Ba8AgP5 [P1, no. 1] | r2SCAN+rVV10 | K0 34 GPa
Sc4Te4Se [C2/m, no. 12], (101) face | r2SCAN+rVV10 | γ_surf 0.54 J m⁻²
HgIn2Te4 [R3, no. 146] | DFT-HSE06 | computed band-gap energy 1.54 eV; vs experimental value: HgIn2Te4 (phase not stated): band gap 0.86 eV (298 K, defect chalcopyrite structure uncertain)
KPb2Mg2V3O12 [I41/acd, no. 142], temperature: 300 | r2SCAN+U | r²SCAN+U Boltzmann transport lattice thermal conductivity κ_lat along [001] at room temperature 1.00 W/(m K)
Ba6SrBi3F8 [Pbam], (012) surface | r2SCAN+rVV10 | ionization energy 2.50 eV
Be3Sc2Th3O12 [Ia-3d, no. 230] | DFT-r2SCAN | shear modulus 98 GPa | modulus of elasticity 250 GPa
LaCo4Sn3Sb9 [R3, no. 146] | r2SCAN+rVV10 | heat of formation -0.29 eV/atom
AgHgCdInS4 [I-4, no. 82] | DFT-HSE06 | computed smallest direct gap 1.31 eV
RbSnGe2As3 [Pnma, no. 62] | DFT-r2SCAN | crystal density 4.62 g/cm³ | energy above the convex hull of competing phases -4 meV per atom | E_coh per atom 3.19 eV/atom
O3-NaTiO2 [R-3m] | DFT-r2SCAN | crystal density 4.02 g/cm³ | energy above the convex hull of competing phases -4 meV per atom | E_coh per atom 5.56 eV/atom | density of states at the Fermi energy 0.29 per eV per atom
ScHfPtCuSn2 [R3m, no. 160], temperature: 300 | Boltzmann equation in PET-MAD, on a structure that the potential relaxed and DFT didn't | average lattice thermal conductivity at room temperature from the Boltzmann transport equation with a machine-learned potential 6.40 W/(m K) | lattice thermal conductivity along the most conductive direction at room temperature from the Boltzmann transport equation with a machine-learned potential 7.50 W/(m K) | lattice thermal conductivity along the least conductive direction at room temperature (BTE, machine-learned potential) 4.18 W/(m K) | max-to-min anisotropy ratio of the phonon thermal conductivity at room temperature from BTE calculations with a machine-learned force field 1.80 | MLIP-BTE average κ_lat at room temperature with no isotope scattering 6.47 W/(m K) | MLIP-BTE average phonon linewidth normalized by frequency at room temperature 0.74 %
CsPbF3 [Amm2, no. 38] | r2SCAN+rVV10 | heat of formation -2.73 eV/atom
Li2CaGe2Te4 [R-3m, no. 166] | r2SCAN+rVV10 | volume per atom 26.6 Å³/atom
alpha-CdP2 | HSEsol | heat of formation -0.18 eV/atom
Cs2Zn3Se4 [Ibam, no. 72], temperature: 300 | Boltzmann equation in PET-MAD, on a structure that the potential relaxed and DFT didn't | coherence fraction κC/κL at room temperature (MLIP, BTE) 15.75 % | MLIP-BTE ratio of four-phonon to total scattering for heat-conducting modes at room temperature 14.1 % | phonon mean free path at 50% cumulative lattice thermal conductivity at room temperature (BTE, machine-learning potential) 11.9 nm | lattice thermal conductivity along the a axis at room temperature from the Boltzmann transport equation with a machine learning interatomic potential 1.07 W/(m K) | κ_lat along the b axis at room temperature from the phonon Boltzmann equation with a machine-learned potential 1.01 W/(m K) | κL along c at room temperature (MLIP-BTE) 0.65 W/(m K)
CsGa6Sb7 [P21], (108) surface | r2SCAN+rVV10 | γ_surf 0.63 J m⁻²